DFT results

Task: estimate the r2SCAN meta-GGA result for Fe8Co2Ga (space group #12).
Answer: ΔEf -0.09 eV per atom

Task: estimate the HSE06, as a correction to r2SCAN result for a (100) slab of calcio-olivine (Ca2SiO4).
Answer: EA (HSE06) -0.42 eV and ionisation energy calculated with HSE06 5.51 eV

Task: estimate the an optimally tuned hybrid (PBE-based, with a spin-orbit correction) result for NaInTe2 (space group #140).
Answer: calculated smallest vertical gap minus fundamental gap at the optimally tuned hybrid level 0.30 eV

Q: What does G0W0 from r2SCAN give for K3Ta(O2)4 (space group #121)?
A: The calculated difference between the direct and fundamental G0W0 band gaps without excitonic effects is 0.16 eV.

Task: estimate the r2SCAN meta-GGA result for CaV2O6 (space group #12).
Answer: ρ_calc 3.57 g cm⁻³, formation energy ΔEcp relative to the most competing phases 6 meV/atom and atomisation energy per atom 5.96 eV per atom

Q: What does r2SCAN meta-GGA give for LiAcN (space group #129)?
A: The volume is 23.8 Å^3/atom.

Task: estimate the the study of a defect (r2SCAN, against HSE06's band edges, with one trapped carrier's self-interaction removed) result for Cl_{i} in La4Ga6O15 (space group #46).
Answer: ΔEf of the defect at midgap under optimal growth conditions for its formation 1.48 eV and ΔEf of the interstitial (EF at mid-gap, μ of the pure element) 0.00 eV

Q: What does RPBE give for a (100) slab of rock-salt TiN (slab: large)?
A: The DFT (RPBE) adsorption energy for H* is 0.40 eV.

Q: What does r2SCAN+U give for SmCrGeO5 (space group #55) (remark: 4f moments left out)?
A: The highest magnetic moment on any atom is 2.38 μB, the saturation magnetisation μ_0M_s is 0.00 T and the magnetic energy difference ΔE = E_other − EFM (lowest-energy other order) is -39 meV per magnetic atom.

Task: estimate the r2SCAN meta-GGA result for MgTa2O6 (space group #60).
Answer: ρ_calc 7.84 g cm⁻³, formation energy ΔEcp relative to the most competing phases -47 meV/atom and atomisation energy per atom 6.99 eV per atom

Task: estimate the r2SCAN+rVV10 result for a (130) slab of Hg3TeS2 (space group #44).
Answer: surface energy 0.35 J/m2

Task: estimate the r2SCAN+U ΔSCF, scaled to measurement result for LiYI4 (space group P2/m).
Answer: estimated lowest 4f→5d absorption energy of Ce³⁺ 2.75 eV

Task: estimate the r2SCAN+rVV10 result for a (100) slab of Sr2Ga (space group #12).
Answer: surface energy 0.41 J/m2

Q: What does r2SCAN meta-GGA give for PrScS3 (space group #62)?
A: The volume is 22.6 Å^3/atom.

Q: What does r2SCAN meta-GGA give for a (20-1) slab of Ti4InN (space group #12)?
A: The surface energy is 1.77 J/m2.

Q: What does the study of adsorption in BEEF-vdW (on RPBE's structures) give for a (111) slab of Au4In3Sb (space group #25)?
A: The Bayesian error estimate σ for the adsorption energy of hydrogen (BEEF-vdW) is 0.12 eV, the BEEF-vdW ensemble standard deviation of the CO adsorption energy is 0.21 eV and the σ_BEEF-vdW(ΔE_ads(H) − ΔE_ads(CO)) is 0.29 eV.

Q: What does r2SCAN meta-GGA give for ordered Ta1.5Nb0.5Co (space group #42)?
A: The shear modulus of elasticity is 78 GPa and the elastic modulus (E) is 210 GPa.

Task: estimate the HSE06 hybrid DFT result for Ca2GeO4 (space group #62).
Answer: calculated smallest direct band-gap energy Eg,dir 5.60 eV

Task: estimate the r2SCAN meta-GGA result for La2IrGa (space group #38).
Answer: ρ_calc 8.68 g cm⁻³, formation energy ΔEcp relative to the most competing phases 64 meV/atom, atomisation energy per atom 5.17 eV per atom and electronic density of states at the Fermi level N(EF) 0.71 per eV per atom

Q: What does HSE06 hybrid DFT give for AgIn2AsS2 (space group #119)?
A: The calculated band gap is 0.80 eV.

Task: estimate the G0W0 from r2SCAN result for zinc-blende CdS.
Answer: calculated fundamental band gap from G₀W₀ 2.34 eV
In the lab, it shows a band gap of 2.4 eV (zincblende, 300 K, direct).

Q: What does r2SCAN meta-GGA give for a (100) slab of Ti3TaN (space group #221) (remark: on the TiTa side of (100), O nearest to Ta and Ti, H to Ta)?
A: The ΔE‡_diss(H2O*, r²SCAN) is 0.10 eV and the r2SCAN transition-state energy for H2O dissociation is -0.782 eV.

Task: estimate the r2SCAN+rVV10 result for Zr3AlN (space group Cmcm).
Answer: total magnetic moment per atom 0.00 μB/atom

Q: What does the study of adsorption in HSE06 (starting from r2SCAN's structures) give for the (11-20) surface of Bi6TeO12 (space group R-3)?
A: The DFT-HSE06 adsorption energy of atomic hydrogen is 0.26 eV.

Q: What does HSE06 hybrid DFT give for TiTe7S8O32 (space group #1)?
A: The calculated band gap is 3.99 eV.

Q: What does r2SCAN+rVV10 give for a (110) slab of pyrochlore Y2Hf2O7?
A: The E_vac − E_VBM is 5.83 eV.

Task: estimate the a hydrogen-like model (on r2SCAN+rVV10's band mass) result for Cl_{S} in TiS2 (space group #166) (remark: a hydrogen-like estimate).
Answer: EC − ED (HSE06) 0.00 eV and depth of the deepest CTL from the closest band edge (HSE06 hybrid functional) 0.00 eV

Q: What does r2SCAN meta-GGA give for a (110) slab of double perovskite Ba2CoMoO6?
A: The surface energy is 0.93 J/m2.

Task: estimate the the study of doping limits (r2SCAN+rVV10, against HSE06's band edges) result for CdBe4Te5 (space group #82).
Answer: Fermi-level limit for hole doping, measured upward from the top of the valence band -0.71 eV and n-type Fermi-level pinning position below the conduction band edge 0.896 eV

Q: What does r2SCAN+rVV10 give for CsDy5S8 (space group #12)?
A: The volume is 26.8 Å^3/atom.

Q: What does r2SCAN meta-GGA give for PbPd2O4 (space group I41/a)?
A: The shear modulus of elasticity is 52 GPa and the elastic modulus (E) is 138 GPa.

Q: What does r2SCAN+rVV10 give for Ca2CuO3 (space group #71)?
A: The bulk modulus is 129 GPa.